DFT results

Crystal; Space group; System; Theory; Remark; Result; expt.
CdDyLaZn; #216; (110) facet, 5.2 Å thick layer; SevenNet-l3i5 (machine-learned potential); -; surface formation energy 0.43 J/m²; -
BaSrNb2O6; P4/mmm; -; DFT (LDA); -; formation energy from the elements -3.31 eV/atom; -
1T-CrTe2; P-3m1; sheet, 3 layers; DFT (LDA); -; work function φ 5.26 eV; -
Al₄CoCu₂Ir; #99; Ge_Al (next to 4 Cu and 4 Ir), doped with 12.5% germanium; DFT-PBE; -; "DOS near E_F (about ±0.4 eV) 0.332 states/eV per atom; near-E_F spin polarization 0.86 %; total spin magnetic moment of the cell 1.073 μB; maximum atom-resolved spin moment 0.620 μB"; -
CrSe₄Ta₃Te₄; -; sheet; DFT-PBE; not the ground state; "DOS near E_F (about ±0.4 eV) 0.451 states/eV per atom; near-E_F spin polarization 16.24 %; maximum atom-resolved spin moment 2.970 μB"; -
TiVO4; Cmmm; (010) surface, 9.8 Å film; BLYP; -; net magnetic moment μ 0.17 μB per atom; -
beta-potassium bismuth sulfide; -; V_Bi⁰, relative to the pure elements, supercell of 28 atoms; DFT-PBEsol; -; defect formation energy 4.85 eV; -
AgLiS; Cmcm; (100) surface, 4.5 Å film; PBE+D3; -; electron affinity (EA) 3.07 eV; -
Ge3Si3N8; C2; neutral N vacancy (site 1 of 4), 28-atom cell; PBEsol+D3(BJ); doubtful: the moment doesn't fit the electron count, so bands are partly filled on this k-mesh; "theoretical largest E_g near the Fermi energy 0.814 eV; theoretical energy gap between occupied and unoccupied states 0.000 eV"; -
antiferrodistortive strontium titanium oxide; -; (100) facet, 8.3 Å thick layer; DFT-PBE; -; electron affinity (EA) 3.70 eV; SrTiO3 (perovskite, Pm-3m): electron affinity = 4.1 eV
IrNi; #123; -; DFT-PBE; -; "DOS near E_F (about ±0.2 eV) 1.282 states/eV per atom; Fermi velocity averaged over the Fermi surface 3.777 10⁵ m/s"; -
HfSSe; P2/m; sheet, 3 layers; rev-vdW-DF2; -; ionization potential 5.91 eV; -